| Formula | System | Method | Remark | Thermodynamic charge-state transition energy (0/-1) from the valence band top of Si0.5Ge0.5 [eV] | Thermodynamic charge-state transition energy (0/-2) from the valence band top of Si0.5Ge0.5 [eV] | Thermodynamic charge-state transition energy (-1/-2) from the valence band top of Si0.5Ge0.5 [eV] |
|---|---|---|---|---|---|---|
| a Si dangling bond (backed by one Ge, one O and one Si) with Sb in place of the Si near the interface of SiO2 on Si0.5Ge0.5(001) strained to Si | 0.7 Å into the Si0.5Ge0.5 from interface 2 | hybrid DFT (HSE06) | one site in one model; one charge is only metastable; this method missed its lab check | 1.78 | 1.55 | 1.31 |